At the r²SCAN+rVV10 level, Zr2SOH2Br2 in Pm shows an average electron effective mass of 1.78 m_e. At the MS2 level, cubic SrSiO$_3$ in Pm$\bar{3}$m shows an average electron effective mass of 0.31 m_e. At the LDA level, trigonal PbBeZn$_2$S$_4$ in P3m1 (remark: doubtful: the gap is so narrow that the bands may be inverted) shows an average electron effective mass of 1.16 m_e. According to TM, tetragonal CO$_2$ in P4$_2$/mnm has an average electron effective mass of 0.70 m_e. At the PBEsol level, cubic VCoSi in F$\bar{4}$3m shows an average electron effective mass of 0.33 m_e. At the PBEsol level, KInCl3 in R3 shows an average electron effective mass of 0.54 m_e. According to r2SCAN, 1:2 ordered perovskite Ba$_3$MgTa$_2$O$_9$ has an average electron effective mass of 0.74 m_e. At the vdW-DF-cx level, tetragonal AgAl$_3$In$_2$Se$_8$ in P$\bar{4}$ shows an average electron effective mass of 0.17 m_e.